DFT results

At the HSE06+D3 level, TiAs2O6F2 [P-3m1] shows a calculated minimum direct energy gap of 4.284 eV.